Calculated properties

We ran r2SCAN+rVV10 on C14H14B2CuN2O8S4 [P-1] and found that its electron occupation of the 3p subshell per sulfur atom is 4.3 and its DOS-weighted average of E − E_VBM over occupied S 3p states is -3.27 eV.
We ran r2SCAN+rVV10 on NbAg3Se2S2 [Cmm2] and found that its elastic constant C44 is 6.5 GPa, its elastic constant C55 is 6.0 GPa and its elastic constant C66 is 22.3 GPa.
We ran r2SCAN+rVV10 on C12H12Cl2N2O3 [P-1] and found that its ⟨V_Bader⟩(C) is 9.1 Å^3, its ⟨V_Bader⟩(H) is 6.0 Å^3, its ⟨V_Bader⟩(O) is 15.5 Å^3, its ⟨V_Bader⟩(N) is 12.1 Å^3 and its ⟨V_Bader⟩(Cl) is 29.2 Å^3.
When SnCsSe3 [P-1] is calculated with r2SCAN+rVV10, the VB1–VB2 splitting is 0.25 eV.
We ran r2SCAN with spin–orbit coupling on NiCoMg [Amm2] and found that its magnetocrystalline anisotropy constant is 0.93 MJ/m³, its MCA energy is 0.23 meV per magnetic atom, its anisotropy field is 3.9 T, its magnetic hardness parameter is 1.78, its BH_max limit is 73 kJ/m³ and its total spin magnetisation (μ₀M_spin) is 0.61 T.
When Al2CuLi3O6 [C2/m] is calculated with DFT-r2SCAN, the energy offset ΔE to the next same-spin valence band is 0.00 eV.
We ran DFT-r2SCAN on CuY8 [P-62m] and found that its maximum spin moment within an atomic sphere is 0.36 μ_B, its mean spin-splitting energy over the uppermost 1 eV of the occupied bands is 0.005 eV, its mean spin splitting ⟨ΔEs⟩ of the empty bands (lowest 1 eV) is 0.008 eV, its highest degree of spin polarisation of an electric current is 0.0 % and its E(best non-AM order) − E(best AM order) is 46 meV per magnetic atom.
When Cu2LaSb2O4S2 [I4/mmm] is calculated with r2SCAN+rVV10, the imaginary part of the dielectric constant due to interband transitions at 3 eV is 3.3 and the imaginary part of the dielectric constant due to interband transitions at 5 eV is 4.4.
We ran r2SCAN+rVV10 on In3Cu3SiSe8 [P-4] and found that its elastic constant C11 is 73.9 GPa, its elastic constant C12 is 39.3 GPa, its elastic constant C13 is 46.6 GPa, its elastic constant C33 is 71.0 GPa, its elastic constant C44 is 33.6 GPa and its elastic constant C66 is 26.9 GPa.
We ran r2SCAN+rVV10 on UScLiSe4 [Imma] and found that its distance to the convex hull is 34 meV per atom, its energy of cohesion is 4.90 eV per atom, its D_calc is 5.46 g/cm³ and its formation energy E_f calculated with spin–orbit coupling (SOC) is -1.666 eV per atom.
When HoCo3B2 [P6/mmm] is calculated with DFT-r2SCAN, the unsigned quadrupole coupling constant (QCC) of B is 0.233 MHz and the position of the highest-frequency peak in the boron NQR spectrum is 0.117 MHz.
We ran DFT-r2SCAN on BiPd5Cr [P4/mmm] and found that its main component Vzz of the EFG tensor at Bi is -20.8 ×10²¹ V/m², its bismuth electric field gradient (EFG) asymmetry parameter is 0.00, its unsigned quadrupole coupling constant (QCC) of Bi is 213 MHz and its position of the highest-frequency peak in the bismuth NQR spectrum is 35.4 MHz.
We ran DFT-r2SCAN on AlCa [Pbcm] and found that its Ca 3d partial density of states at the Fermi level per eV per Ca atom is 0.56 and its Al 3p partial density of states at the Fermi level per eV per Al atom is 0.71.
When Sn2Pt2Rh4B [I4/mmm] is calculated with DFT-r2SCAN, the ΔEf is -0.4 eV per atom.
When NbYRa2O6 [Fm-3m] is calculated with r2SCAN with spin–orbit coupling, the band gap Eg including spin-orbit coupling (r2SCAN) is 3.49 eV.
When SnPd8Mg2 [C2/m] is calculated with DFT-r2SCAN, the lightness (L*) is 81, the a* value is 0.00, the b* coordinate in CIELAB colour space is 4 and the CIELAB chroma C* is 4.